First-principles data

* BaO8Te3 (P4_2/m, No. 84): r²SCAN+rVV10 volume 13.8 Å³/atom
* Cu3NaSe4Ti (P-43m, No. 215): HSE net magnetic moment 0.00 μB/atom
* Cd3K2Te4 (Pnma, No. 62): HSE calculated band gap 2.36 eV; vs measured: Cd3K2Te4 (phase not stated): band gap = 2.26 eV
* monoclinic Gd2Mo3O12: an independent-particle absorption spectrum (r²SCAN, shifted to HSE06's gap) calculated height of the onset of absorption above the band gap 0.13 eV, birefringence at 589 nm 0.101, refractive index at 589 nm 2.18; vs measured: Gd2Mo3O12 (orthorhombic, Pba2): refractive index = 1.8385 (single crystal, at 632.8 nm, least principal value)